Q: What does AM05 give for Ti2N (P-3m1)?
A: The min. optical phonon freq. at Γ (imag. as negative) is 210.5 cm⁻¹.

Q: What does r²SCAN give for La3SeS2 (P-3m1, No. 164) (at the lattice parameters of Y3SeS2)?
A: The electronic DOS in a window of about ±0.2 eV centered on the Fermi energy is 0.467 states/eV per atom, the polarization-averaged intraband plasma energy is 5.692 eV, the bare in-plane plasma frequency ωp,ab is 5.670 eV, the c-axis Drude plasma frequency is 5.734 eV, the product of resistivity and electron mean free path, averaged over directions is 12.15 10⁻¹⁶ Ω m² and the (ρλ)_ab is 12.07 10⁻¹⁶ Ω m².

Task: estimate the rVV10 result for Pt2S2ClF3 (P1) (remark: doubtful).
Answer: me* 0.91 mₑ

Task: estimate the evGW0@r2SCAN result for CsCaTlF4 (I4mm, No. 107).
Answer: calculated bandgap 7.47 eV

Task: estimate the DFT-LDA result for NiCuIn4 (P4/mmm, No. 123).
Answer: electronic DOS in a window of about ±0.2 eV centered on the Fermi energy 0.362 states/eV per atom

Task: estimate the PBEsol+D3(BJ) result for MgZn3Se2Te2 (C2, No. 5).
Answer: me* 0.11 mₑ

Task: estimate the GGA-PBEsol result for HfZrBi (I4/mmm, No. 139).
Answer: min. optical phonon freq. at Γ (imag. as negative) 49.99 cm⁻¹

Experiment gives AlN (P63mc) a bulk modulus of 220 GPa (wurtzite).
Task: estimate the r²SCAN result for 2H-AlN.
Answer: bulk modulus B 212 GPa

Q: What does GGA-PBEsol give for MgZn4HgSe4Te2 (Cm, No. 8)?
A: The me* is 0.09 mₑ.

As measured, SeO2 (selenolite, tetragonal, P42/mbc) has a density of 4.161 g/cm³ (299 K, X-ray diffraction).
Task: estimate the GGA-PBEsol result for SeO2 (Fdd2, No. 43).
Answer: mass density 4.417 g/cm3, average nearest-neighbor distance 1.720 angstrom, lattice parameter b 9.927 angstrom, lattice constant c 4.300 angstrom and average Se-site bond length (4 nearest neighbors) 1.894 angstrom

Task: estimate the BEEF-vdW result for HfZrCN (Pmn21).
Answer: V/N 13.0 Å³/atom

Task: estimate the GGA-PBEsol result for Ba2AgAuSb2 (Pc).
Answer: V/N 30.4 Å³/atom

Task: estimate the GGA-PBEsol result for Y2Ag2Se3S (Cm, No. 8).
Answer: min. optical phonon freq. at Γ (imag. as negative) 52.94 cm⁻¹, mean clamped-ion dielectric constant 8.385 and direction-averaged n(0) 2.896

Q: What does HSE give for HfSn2 (Cmcm) (-1.5% biaxial strain in the (001) plane)?
A: The V/N is 22.2 Å³/atom.

Q: What does r²SCAN give for FrBiN2 (Fd-3m, No. 227)?
A: The min. optical phonon freq. at Γ (imag. as negative) is -243.6 cm⁻¹.

Task: estimate the PET-OMat-S (machine-learned potential) result for SnCoGe (F-43m, No. 216).
Answer: bulk modulus B 104 GPa

Q: What does GGA-PBEsol give for BiSbIn2O6 (R3)?
A: The longitudinal wave velocity of the polycrystalline aggregate is 3.649 km s⁻¹, the aggregate shear-wave velocity VS is 1.823 km s⁻¹ and the θD from elastic constants is 249.7 K.

Task: estimate the GGA-PBEsol result for Ga2AlP3 (I-4m2, No. 119) ((001)-plane biaxial strain: +0.75%) (remark: without LO-TO splitting).
Answer: highest phonon wavenumber at q = 0 (without LO–TO splitting) 439 cm⁻¹

Q: What does PET-MAD-S 1.6 (machine-learned potential) give for Rb2AgIrCl6 (I4/m, No. 87)?
A: The min. optical phonon freq. at Γ (imag. as negative) is 41.35 cm⁻¹.

Q: What does rVV10 give for BaCu2GeS3Se (P1, No. 1)?
A: The hole conductivity effective mass (directional harmonic mean) is 0.858 mₑ.

Task: estimate the r²SCAN result for La2AlSi (Amm2, No. 38).
Answer: e-ph coupling constant 0.559 and electron mean free path λ (300 K) 2.667 nm

Task: estimate the r²SCAN result for Ag2TiCl6 (R-3, No. 148).
Answer: calculated smallest valence-to-conduction band gap at the same k-point 1.761 eV

Q: What does GGA-PBEsol give for PbBiO2F (P21/m) (+0.75% uniaxial strain along [001])?
A: The min. optical phonon freq. at Γ (imag. as negative) is 57.29 cm⁻¹, the mean clamped-ion dielectric constant is 5.068 and the direction-averaged n(0) is 2.251.

Task: estimate the LAK result for ZrCoNiSi2 (I-4m2, No. 119) (uniaxially strained by +1% along [001]).
Answer: electronic DOS in a window of about ±0.2 eV centered on the Fermi energy 0.357 states/eV per atom, spin polarisation near the Fermi level 9.22 % and largest atomic spin magnetic moment 1.179 μB